Computed values

When the (001) surface of B1 PbS (d<sub>slab</sub> = 12.0 Å) is calculated with HSEsol, the EA is 3.11 eV. In the lab, PbS (Fm-3m) shows an electron affinity of 4.6 eV (300 K).
When the (0001) surface of 4H-Ge (P63/mmc) (13.4 Å film, hydrogen-capped) is calculated with DFT (r2SCAN), the EA is 3.88 eV.
When the (10-11) surface of TiO<sub>2</sub> (P3<sub>1</sub>21, trigonal) (d<sub>slab</sub> = 3.9 Å) is calculated with DFT (r2SCAN), the EA is 4.68 eV. In experiments on TiO2 (phase not stated), the electron affinity is 4.2 eV (approximate, solar cell photoanode).
When the (11-20) surface of SnGeSTe (R3m, rhombohedral) (d<sub>slab</sub> = 6.2 Å) is calculated with DFT-PBEsol, the EA is 4.17 eV.
When the (010) surface of scotlandite (PbSO<sub>3</sub>) (d<sub>slab</sub> = 8.0 Å) is calculated with DFT (r2SCAN), the EA is 3.30 eV.
We ran DFT-PBE on the (0001) surface of K3P (P63/mmc) (20.3 Å film) and found that its EA is 1.87 eV.
We ran hybrid DFT (HSE06) on a nanosheet of SbInSeTe<sub>2</sub> (remark: doubtful) and found that its EA is 4.15 eV.
When the (11-20) surface of PbCdSeTe (R3m, rhombohedral) (d<sub>slab</sub> = 8.5 Å) is calculated with HSEsol, the EA is 3.77 eV.